Simulation summary

According to SCAN, LaRh2PtB in P4/mmm has a formation energy per atom of -0.83 eV atom⁻¹. According to DFT-r2SCAN, Ta2VN3 in Amm2 has a formation energy per atom of -1.29 eV atom⁻¹.